Computed values

We ran HSE06 on migration of the lithium interstitial in 4H-silicon carbide (path: the lowest for long-range travel within one plane, charge +1) (remark: a rival form or path lies close; not checked against measurements) and found that its lowest eigenvalue of the saddle-point elastic dipole tensor relative to the orientation-averaged ground state (positive for lattice expansion) is -3.1 eV, its middle eigenvalue of ΔP = P_saddle − ⟨P_ground state⟩, with ⟨ ⟩ the average over orientations (positive for lattice expansion) is 4.5 eV and its largest eigenvalue of ΔPij = Pij(saddle) − ⟨Pij(ground state)⟩ averaged over orientations (positive for lattice expansion) is 5.3 eV.